Calculated properties

[HSE] 4H-SiC (space group P63mc), Cl_C–Al_Si, most stable configuration of each charge state (remark: not checked against measurements): (0/+1) level relative to the valence band maximum = 2.43 eV, rate of change with pressure of ET − EV for the (+1/0) level = 5 meV/GPa, d(EC − ET)/dp, +1/0 level = -3 meV/GPa
[r2SCAN+rVV10 on r2SCAN geometries] Ni_i in amorphous In2O3, charge state +3, EF at midgap, averaged over the lowest-energy site of each cell (remark: not checked against measurements; a learned potential made the glass): E_sol (ref. bulk Ni) = -2.12 eV, solution energy relative to a free nickel atom = -6.97 eV
[CCSD(T)//ωB97X-D3(BJ)] the gas-phase protolysis SiHCl3 + CH3C(O)OH → SiHCl2OC(CH3)(O) + HCl: ΔrH(298 K) = -5.4 kJ/mol
[transition-state theory with Eckart tunneling on CCSD(T)//ωB97X-D3(BJ)] reaction of Pt(CH3)2(CO)2 with CH3OH to form Pt(CH3O)(CH3)(CO)2 and CH4 in the gas phase (remark: the same calculation in ωB97M-V missed its lab check on rates; its basis overbinds saddles with such heavy atoms, so the barrier is probably too low): log10 of the bimolecular rate constant in cm³/(molecule·s) at 100 °C (high-pressure limit) = -37.5, log10 of the bimolecular rate constant in cm³/(molecule·s) at 200 °C (high-pressure limit) = -32.8, log10 of the bimolecular rate constant in cm³/(molecule·s) at 300 °C (high-pressure limit) = -29.6, log10 of the bimolecular rate constant in cm³/(molecule·s) at 400 °C (high-pressure limit) = -27.3
[ωB97M-V//ωB97X-D3(BJ)] gaseous TeCl(OSiMe3), name: chloro(trimethylsiloxo)tellurium: positive-ion energy change on relaxing from the neutral's geometry = -0.33 eV, negative-ion energy change on relaxing from the neutral's geometry = -1.53 eV
[HSE06-D3(BJ)//r2SCAN+rVV10 with a ωB97M-V cluster correction] β-Si3N4(0001) with respective NH2 and NH surface densities of 6.0 and 6.0 nm⁻², reaction N-H* + P(NMe2)3 → N-P(NMe2)2* + HNMe2 (first ligand exchange), periodic cell with a 1.50 nm² cross section (remark: r2SCAN+rVV10 missed its lab check on barriers): barrier height ΔE‡ referenced to the adsorbed reactant state = 2.02 eV, ETS relative to the separated reactants = 1.35 eV, ΔE‡_rev (adsorbed products → TS) = 2.33 eV, maximum rise in energy from any state to a later one on the full reaction and desorption profile = 2.02 eV
[r2SCAN+rVV10//rev-vdW-DF2] HCOO adsorbed on a (110) molybdenum surface already carrying 2.3 acetylacetonate groups per square nanometer, 1.75 nm² cell, acac: acetylacetonate (remark: the same calculation in rev-vdW-DF2 missed its lab check on clean surfaces; the layer has a lower arrangement that the search missed; the clean surface's cell may differ in width): ΔΔE_ads vs. clean surface (positive = weaker binding) = 0.29 eV
[r²SCAN] V_O near the interfaces of a HfO2/SiO2 bilayer on Si(001), 0.9 Å into the amorphous HfO2 from interface 3, the second interface of SiO2 with HfO2, at a site bonded to 2 Hf + 1 Si, Fermi level at the VBM of Si, against O2 molecules (remark: one site in one model; includes a wider rearrangement of the stack; its rebonding leaves an atom further out short of a bond; not converged with the cell's size; a lower structure may be missing; not checked against measurements): defect formation energy in charge state +2 = 5.17 eV
[HSE06 ΔSCF on r2SCAN geometries] ordered Hf0.5Zr0.5O2 (space group Pc), Ti_Hf–N_O, polar orthorhombic phase, Hf and Zr in alternate (001) planes, charge -1, on the O site with 2 Hf at 2.12 to 2.24 Å and 2 Zr at 2.15 to 2.26 Å, atom: Hf with 6 O at 2.08 to 2.27 Å and 1 N at 2.23 Å, 2.2 Å from the defect (remark: such values missed their lab check, which had only other elements; the frozen core may make Hf's shifts 10 to 20% too large): Hf 4f BE shift vs. pristine crystal = -0.46 eV
[rev-vdW-DF2] atomic Al adsorbed on Al/Rh-terminated RhAl(110) precovered with 15.8 Al per nm², simulation cell of 1.01 nm² in the surface plane (remark: the surface itself rearranges): shortest Al_ads–Al_surf distance = 2.63 Å
[r2SCAN on r2SCAN+rVV10 geometries] bare, unpassivated (110) InP, surface In atom (bonded to 3 P, and to Si of the adsorbate; 0.2 Å below the adsorbate-free surface's top heavy atom) beside the adsorbed product of the step Si2Cl6 → SiCl3* + SiCl3* (SiCl3 = trichlorosilyl), areal coverage of 0.68 per square nanometer (remark: the product may have lower forms): ground-state q_Bader(In) = 0.82 e, In Bader charge (core-hole state, incl. hole charge) = 0.91 e
[PBEsol on rescaled r2SCAN geometries (VASP)] AlN (space group F-43m), substitutional Ge on the N site at the (111) intrinsic stacking fault, charge state -1 (remark: not checked against measurements; uncertain by about 0.02 eV from the potential step across the fault): dopant segregation energy at the site closest to the fault plane, taken from the side of the polar fault with the lower dopant energy, negative values meaning segregation is favored = 0.498 eV, dopant segregation energy at the most favorable site near the fault, taken from the side of the polar fault with the lower dopant energy, negative values meaning segregation is favored = 0.098 eV
[ωB97X-D3(BJ)] gas-phase protolysis NiCp2 + CH3CH2OH → Ni(CH3CH2O)Cp + CpH: entropy change of the reaction at 298 K and 1 bar = 34.8 J/(mol K), reaction zero-point energy change ΔE_ZPE = -1.2 kJ/mol
[r2SCAN+rVV10] monoclinic (P21/c) ZrO2 with Zn on 6.25% of the cation sites and W on 6.25% of the cation sites, stress-free, one quasi-random Zr28Zn2W2O64 cell: cell angle beta = 99.0 °, cell volume normalized per cation site = 34.64 Å3
[r²SCAN] amorphous In-Ga-Zn-O (In:Ga:Zn = 1:4:1), Zn atom (bonded to 4 O; 2.54 Å from the defect) at interstitial H (charge +1; as a hydroxyl; nearest metals Ga at 2.4 Å, Zn at 2.5 Å, In at 2.6 Å, In at 2.8 Å and Zn at 3.4 Å) (remark: not checked against measurements; a learned potential made the glass; without the cell's charged background, about 0.2 eV higher per unit of positive charge; with the core hole its sign may differ): Zn 1s BE shift (initial state only) vs. mean Zn BE of the defect-free film = 0.05 eV, defect-induced initial-state shift in the Zn 1s binding energy of the same atom = 0.20 eV
[PBEsol on r2SCAN+rVV10 geometries] perovskite BaTiO3 where K substitutes for 4 Ba and Nb substitutes for 4 Ti, per 8 formula units, single quasirandom supercell relaxed to zero stress, Cc, pseudocubic axes ordered a ≤ b ≤ c (remark: not checked against measurements): ⟨Z*aa⟩ of Ba = 2.76 e, ⟨Z*bb⟩ of Ba = 2.72 e, mean cc component of the Born effective charge tensor of Ba = 2.72 e, ⟨Z*aa⟩ of K = 1.17 e, ⟨Z*bb⟩ of K = 1.20 e, mean cc component of the Born effective charge tensor of K = 1.20 e
[RPBE//rev-vdW-DF2] the reaction Ru(acac)2(CO)2* → Ru(CH3C(O)CHC(CH2)O)(acac)(CO)2* + H* on Ru(10-15) precovered with 5.9 NH per nm², 1.69 nm² cell, acac: acetylacetonate (remark: the search may have missed a lower arrangement of the layer; the reactant is unbound in this method, so this means little): ETS − EIS, with the adsorbed reactant as initial state = 1.09 eV
[r²SCAN] rock-salt ZrN, Cd_Zr (remark: not checked against measurements): relaxation volume ΔV_rel = 2.5 Å3, rate of change of formation energy with (001) in-plane biaxial tensile strain = -64 meV/%, slope of defect formation energy vs. axial tensile strain, uniaxial stress in the [100] direction = -26 meV/%
[PBE0-D3(BJ)//ωB97X-D3(BJ)] reactant complex of the gas-phase ligand exchange Cu(dmap)2 + BCl3 → Cu(dmap)Cl + BCl2OCH(CH2N(CH3)2)(CH3), doublet; dmap: 1-dimethylamino-2-propoxide (remark: not checked against measurements): relative enthalpy at 298 K (vs. separated reactants) = -174.9 kJ/mol
[ωB97M-V/C-PCM//B3LYP-D4] the aqueous oxidation of the Si-H bond of Si(OH)-H on an edge of a ten-atom cage cut from silicon and capped with H, as on a (100) face (a cluster model of silicon) by ClO⁻, 3 further explicit waters, etchant at 1 mol/L, multistep oxidation (remark: this method missed its lab check; only the oxidant's O transfer was searched, and its Cl transfer may be much faster): overall free-energy barrier ΔG‡ (25 °C, largest climb from the reactants or any earlier minimum) = 66.5 kJ/mol, log10 k (Eyring, per bond, k in s⁻¹, 25 °C, 1 M etchant) = 1.1
[ωB97M-V/SMD//B3LYP-D4] the first intermediate in the aqueous cleavage of the Si-N bond of Si(CH3)(NH2)2-NHSiH3 (a cluster model of SiCN) by HF with H3PO4, 3 further explicit waters, etchant at 1 mol/L, its parts already together, associative path; at this point: adduct: Wiberg bond order (WBO) of the silicon–nitrogen bond to the leaving group = 0.79, IAO atomic charge at the Si centre = 1.72 e, partial charge on the leaving nitrogen from intrinsic atomic orbital analysis = -1.14 e, Si-F WBO (newly formed bond) = 0.46
[PBEsol on r2SCAN+rVV10 geometries] hexagonal wurtzite Al0.67Sc0.33N(0001) slab between the Ti-terminated (111) surfaces of two TiN electrodes shorted together, 8 cation planes thick, ordered alloy with zigzag chains of the rarer cation, rock-salt TiN strained to fit the film, single domain, with 1/3 O added for each outermost cation at its top interface, polarized toward the top interface (remark: the same calculation in HSE06 missed its lab check; the electrode is strained by up to 5.6%): conduction-band offset from the electrode Fermi level (P away from the interface) = 0.49 eV, n-type Schottky barrier with polarisation pointing towards the interface = 1.30 eV, hole Schottky barrier height with polarization pointing away from the interface = 2.38 eV, hole Schottky barrier height with polarization pointing toward the interface = 1.58 eV
[ωB97X-D3(BJ)] gas-phase protolysis MoCp2Cl2 + N2H4 → Mo(NH2NH)Cp2Cl + HCl: length of the new molybdenum–nitrogen bond in the first reaction product = 2.00 Å, Mayer bond order between the newly bonded Mo and N atoms in the first product = 1.04, Hirshfeld charge of Mo in the first product = 0.54 e, newly formed H–Cl bond distance in product 2 = 1.28 Å, Mayer bond order of the second product's new hydrogen–chlorine bond = 0.99
[r2SCAN+rVV10] SiH2I2 adsorbed on bare rutile-phase TiO2(110), molecular adsorption, coverage 0.87 nm⁻² (remark: at best metastable, as a reacted form is lower in r2SCAN+rVV10): E_def,surf = 0.08 eV, adsorbate contribution to the deformation energy = 0.03 eV, interaction energy between the deformed adsorbate and the deformed surface = -1.01 eV, nonlocal dispersion contribution to the adsorption energy = -0.48 eV, ΔZPE_ads = 0.01 eV, highest harmonic ν̃ of the adsorbate = 2303 cm⁻¹
[HSE] zinc-blende Si0.5Ge0.5, V_Si–P_Si, ordered alloy, total magnetic moment 1 μB for q = -2 and 0 μB for q = -3 (remark: the same atoms are lower as another defect; such values missed their lab check): luminescence band width at 0 K for capture of a hole by the defect with charge -3 = 0.08 eV
[r²SCAN] AuAl2 (space group Fm-3m), Ir_Au: Bader charge on Ir = -5.01 e, atomic magnetic moment of iridium = 0 μ_B, relaxation volume ΔV_rel = -2.6 Å3, d_min(Ir-Al) = 2.52 Å
[LAK on r2SCAN geometries] amorphous InGaZnO4 of low density (5.24 g/cm³), O atom (bonded to 1 Ga and 3 Zn; to 1 Ga and 2 Zn without the defect; 2.57 Å from the defect) at an O vacancy with one H 2.6 Å away (charge -1; as H on metal; the missing O was bonded to 2 In and 2 Zn; the metals nearest to the vacant site are In at 1.6 Å, In at 2.0 Å, Zn at 2.2 Å, Zn at 2.3 Å and Ga at 3.4 Å) (remark: such values missed their lab check; a learned potential made the glass; metals trap two of the electrons, and in HSE06 such forms are almost never as stable as charge +1): ¹⁷O quadrupole coupling constant (C_Q) = 3.69 MHz
[rev-vdW-DF2//r2SCAN+rVV10] Si(001) 2×1 surface without co-adsorbates, reaction SiHCl2* → SiHCl* + Cl* (decomposition of an adsorbed fragment; the group's Cl moves to a surface Si atom that is bonded to its site, and its Si atom bonds to a surface Si atom that is bonded to its site) at neighbouring atoms of two dimers in one row (Si-SiHCl2 and Si-H), 2.36 nm² slab cell (remark: not checked against measurements; the reference surface isn't in its lowest form; the reference surface relaxed to a lower form): reaction energy, E(products) − E(reactants) = 0.07 eV, ΔE to the best-site product found = -0.70 eV
[r2SCAN+rVV10] cation-deficient wurtzite AlN with 2.08% of cation sites vacant to compensate Hf on 6.25% of cation sites, (0001) film, +2% biaxial strain, Al44Hf3N48 SQS cell, homogeneous polarization switching via the h-BN-like structure: volume per cation site (TS) = 19.39 Å3, c/a ratio at the saddle point = 1.365, theoretical energy band gap (at the transition state) = 3.22 eV
[HSE06 at r2SCAN's lattice] cubic Y2O3 (space group Ia-3), Al_Y–Al_Y, charge 0, C1 symmetry, local vibrational mode: the 3rd highest of 3, mostly of atoms other than the defect's Al and Al (remark: its lab check passed, but had no case like this; the structure may be metastable in r2SCAN; may lie within the host's longitudinal optical band): ω_harm = 635 cm⁻¹
[r²SCAN] Mo2C (space group Pbcn), vacancy-assisted Fe migration, substituting for Mo, with an Mo vacancy partner, cell setting a < c < b (remark: not checked against measurements; activation energies built on it missed their lab check): activation energy for migration in the [100] direction = 2.64 eV, upper bound on the migration barrier for three-dimensional diffusion = 2.69 eV, highest saddle-point energy for solute jumps, relative to the most stable solute–vacancy pair = 1.75 eV
[r2SCAN + Landauer transport] Ta segregated at the fcc Ir Σ5 (310)[001] symmetric tilt GB, sitting substitutionally on Ir positions, solute excess counted as 4.28 solute atoms per nm² (remark: this method missed its lab check on pure metals' clean boundaries; may not be converged): impurity-induced excess boundary resistance (resistance × area) = 0.2 fΩ m², specific resistance = 0.989 fΩ m², average probability of electron reflection = 66.9 %, area-normalized Landauer conductance = 0.6763 ×10¹⁵ S/m²